Crystal; Space group; System; Functional; Result
inverse spinel zinc orthostannate; #74; -; hybrid DFT (HSE06); computed least direct gap 2.82 eV
orthorhombic holmium chromite; -; (001)-oriented surface; DFT (r2SCAN); surface energy 1.9 J/m²